{"formula": "SiGeS4", "sg": "C2", "xc": "r2SCAN", "energy of formation [eV per atom]": -0.58}
{"formula": "Fe4IrPdGe2", "sg": "P-4m2", "xc": "rev-vdW-DF2", "remark": "doubtful: it includes the strain energy of another functional's geometry", "energy of formation [eV per atom]": -0.09}
{"formula": "Cd4Sb2S", "sg": "I4/mmm", "xc": "HSE06", "energy of formation [eV per atom]": 0.03}
{"formula": "SnHf2GeO8", "sg": "Cmmm", "xc": "PBEsol", "energy of formation [eV per atom]": -2.67}
{"formula": "AuCo4Tb", "sg": "F-43m", "xc": "PET-OMat-S (machine-learned potential)", "energy of formation [eV per atom]": -0.14}
{"formula": "C2F6Br5SeTa", "sg": "Cmc2_1", "xc": "rVV10", "energy of formation [eV per atom]": -1.30}
{"formula": "Cu4Ga3Sn3", "sg": "P3m1", "xc": "MACE-MPA-0 (machine-learned potential)", "energy of formation [eV per atom]": -0.03}
{"formula": "Pt2VSnSe8", "sg": "P2/m", "xc": "GAM", "remark": "doubtful: it includes the strain energy of another functional's geometry", "energy of formation [eV per atom]": -0.13}